{"compound": "Cu_Ni in NiSi(010) (Ni/Si-terminated, site depth 1.6 Å)", "system": "indexed with b < a < c", "method": "rev-vdW-DF2", "signed vertical distance of Cu above the clean slab's top atoms [Å]": -1.61, "displacement Δr of Cu from its nominal lattice site [Å]": 0.06, "nearest-neighbor Cu–Si distance [Å]": 2.34, "nearest-neighbor Cu–Ni distance [Å]": 2.58, "Bader charge on Cu [e]": -0.28, "largest atomic displacement in the host lattice [Å]": 0.14}
{"compound": "single copper solute atom on a substitutional site 1.2 Å below the (110) surface of rhodium", "method": "rev-vdW-DF2", "signed vertical distance of Cu above the clean slab's top atoms [Å]": -1.24, "displacement Δr of Cu from its nominal lattice site [Å]": 0.04, "nearest-neighbor Cu–Rh distance [Å]": 2.61, "Bader charge on Cu [e]": 0.21, "largest atomic displacement in the host lattice [Å]": 0.03}